DFT results

formula, case, functional, remark, "standard deviation over samples of the lowest formation energy among all sites, charge +2 [eV]", "standard deviation over samples of the lowest formation energy among all sites, charge 0 [eV]"
"oxygen vacancy in amorphous mixed In–Zn oxide, metal ratio In:Zn = 1:5", "E_F − E_CBM = 0, Δμ = 0 with respect to ½O2", HSE06 hybrid DFT, a learned potential made the glass; not checked against measurements, 0.24, 0.23